Compound & Case & Method & Remark & Result \\
\hline
bare θ-TaN(0001), ending in Ta & surface Ta atom (bonded to 3 N, and to Si and Cl of the adsorbate; level with the adsorbate-free surface's top heavy atom) beside reacted SiMe3Cl (split into C2H6Si (on Ta), CH3 (on Ta) and Cl (on Ta)), surface concentration Γ = 1.12 nm⁻² & RPBE ΔSCF on r2SCAN+rVV10 geometries & its lab check passed, but had no case like this; the surface is metastable, as it has a lower form; other products may be lower & XPS chemical shift of Ta 4f7/2 from the substrate component -0.73 eV \\
Ta2O5 (amorphous, 4.7 surface OH per nm²) & Ta atom (in C12H29N3Ta; bonded to 3 N, and to 2 O of the surface) of the adsorbed product of the step O-H* + Ta(NtBu)(NEt2)3 → O-Ta(NtBu)(NEt2)2* + HNEt2, surface concentration Γ = 0.79 nm⁻² & PBEsol ΔSCF on r2SCAN+rVV10 geometries & not checked against measurements; one small patch, and a learned potential made the glass; the surface is metastable, as it has a lower form; the product may have lower forms; less sure for a transition metal in a compound & core-level Ta 4f7/2 binding-energy shift (relative to Ta bonded to 4 N in gaseous Ta(NtBu)(NEt2)3) -0.54 eV \\